Calculated properties

Task: estimate the r2SCAN+SOC result for Cu<sub>2</sub>CdSiTe<sub>2</sub>S<sub>2</sub> (#42) (remark: The undoped crystal's own electrons and holes change the coefficient by 10 μV/K or more up to 10¹⁸ per cm³ at 600 K and up to 10¹⁹ at 900 K, and the second set's often at heavier doping and lower temperature too. Those values, of which some even have their sign reversed, hang on the gap, and on giving electrons and holes the same relaxation time. r2SCAN usually makes a gap too narrow. HSE06 gives these bands a gap of 1.14 eV).
Answer: undoped electrical conductivity over relaxation time along the a axis at 600 K 0.021 ×10¹⁸ per Ω m s, undoped electrical conductivity over relaxation time along the a axis at 900 K 0.34 ×10¹⁸ per Ω m s, ratio of b-axis electrical conductivity to relaxation time at 600 K without doping 0.0099 ×10¹⁸ per Ω m s, ratio of b-axis electrical conductivity to relaxation time at 900 K without doping 0.15 ×10¹⁸ per Ω m s, σ<sub>c</sub>/τ (undoped, 600 K) 0.0092 ×10¹⁸ per Ω m s and σ<sub>c</sub>/τ (undoped, 900 K) 0.14 ×10¹⁸ per Ω m s